{"formula": "the aqueous cleavage of the Ge-Ge bond of GeH3-GeH3 (a cluster model of germanium) by F⁻", "case": "3 further explicit waters, etchant at 1 mol/L, direct path with no adduct", "xc": "ωB97M-V/C-PCM//B3LYP-D4", "remark": "this method missed its lab check", "Gibbs free energy of association of the separated reactants into the reactant complex at 25 °C [kJ mol⁻¹]": 43.1, "Gibbs energy of the first intermediate relative to the separated reactants (with the bond broken and a new group on the center, 25 °C) [kJ/mol]": 128.6, "G(INT2) − G(separated reactants) at 25 °C (bond broken, new group on the center) [kJ mol⁻¹]": 120.1, "relative Gibbs energy of the third transition state (hydrogen transfer, 25 °C, separated reactants = 0) [kJ mol⁻¹]": 142.1, "Gibbs free energy of the product complex relative to the separated reactants at 25 °C [kJ mol⁻¹]": 62.9}
{"formula": "Zn-O bond-breaking step in the etching of In, Ga, Zn or Sn oxide (e.g. IGZO or ITO, modeled by the Zn(OH)(H₂O)₂-OGa(OH)₂(H₂O) cluster) by aqueous HF₂⁻", "case": "3 additional explicit waters, etchant concentration 1 mol/L, via initial coordination of the entering group to the metal", "xc": "LC-ωPBE-D3(BJ)/SMD//B3LYP-D4", "remark": "this method missed its lab check; includes the metal's uptake of water; the metal may hold too few waters; forms with a further bridge, which can be much lower, were left out", "Gibbs free energy of association of the separated reactants into the reactant complex at 25 °C [kJ mol⁻¹]": -6.9, "Gibbs free energy of the first transition state (Zn-F bond formation) relative to the separated reactants at 25 °C [kJ mol⁻¹]": 7.0, "relative free energy ΔG of IM1 at 25 °C (bond still intact, new ligand other than water at the metal centre, separated reactants taken as zero) [kJ mol⁻¹]": -14.8, "ΔG of TS2 vs. separated reactants (Zn–F formation, 25 °C) [kJ mol⁻¹]": 3.7, "relative Gibbs energy ΔG of INT2 (bond uncleaved, incoming non-water group bound to the metal, 25 °C, separated reactants as zero) [kJ mol⁻¹]": -13.2, "ΔG‡ for Zn-O bond cleavage via TS3 measured from the separated reactants at 25 °C [kJ mol⁻¹]": 2.8}
{"formula": "breaking of the Ga-O bond in [Ga(OH)₃-OSi(OH)₃]⁻ (a model cluster for gallium silicate) by H₃PO₄ in aqueous solution", "case": "3 additional explicit waters, etchant concentration 1 mol/L, via initial coordination of the entering group to the metal", "xc": "LC-ωPBE-D3(BJ)/SMD//B3LYP-D4", "remark": "this method missed its lab check; includes the metal's uptake of water; the metal may hold too few waters; forms with a further bridge, which can be much lower, were left out", "Gibbs free energy of association of the separated reactants into the reactant complex at 25 °C [kJ mol⁻¹]": -20.4, "Gibbs free energy of the first transition state (Ga-O bond formation) relative to the separated reactants at 25 °C [kJ mol⁻¹]": 4.3, "relative free energy ΔG of IM1 at 25 °C (bond still intact, new ligand other than water at the metal centre, separated reactants taken as zero) [kJ mol⁻¹]": -39.2, "relative Gibbs energy of TS2 (hydrogen transfer, 25 °C, separated reactants as zero) [kJ mol⁻¹]": -7.9, "relative Gibbs energy ΔG of INT2 (bond uncleaved, incoming non-water group bound to the metal, 25 °C, separated reactants as zero) [kJ mol⁻¹]": -9.5, "Gibbs free energy of the product complex relative to the separated reactants at 25 °C [kJ mol⁻¹]": -27.5}
{"formula": "the aqueous cleavage of the Si-H bond of Si(OSiH3)(SiH3)2-H (a cluster model of silicon's native oxide) by HF2⁻", "case": "3 further explicit waters, etchant at 1 mol/L, associative path", "xc": "ωB97M-V/SMD//B3LYP-D4", "remark": "this method missed its lab check", "Gibbs free energy of association of the separated reactants into the reactant complex at 25 °C [kJ mol⁻¹]": 33.9, "relative Gibbs energy of the intermediate adduct (25 °C, separated reactants taken as zero) [kJ mol⁻¹]": 28.9, "Gibbs energy of the second transition state relative to the separated reactants (Si-F forms, Si-H breaks and H transfer, 25 °C) [kJ/mol]": 63.6, "Gibbs free energy of the product complex relative to the separated reactants at 25 °C [kJ mol⁻¹]": -77.6}